First-principles data

Ca₂PtAu in P4/mmm was studied in MACE-MPA-0 (machine-learned potential), where its cell volume per atom equals 23 Å^3/atom.